First-principles data

rev-vdW-DF2 gives AsSeCl [P21/m] (remark: without LO-TO splitting) a highest Γ-point phonon frequency of 265 cm⁻¹.
vdW-DF2 predicts that Si3N [No. 65] (under 1.5 GPa) has a mean atomic volume of 28 Å³/atom.
r2SCAN predicts that V6PdGa [Pm-3] has a mean atomic volume of 14 Å³/atom.
OFR2 gives Ge4STe3 [No. 160] (+1% equibiaxial strain in (0001)) (remark: doubtful: the gap is so narrow that the bands may be crossed or inverted) a calculated minimum vertical band gap of 0.154 eV.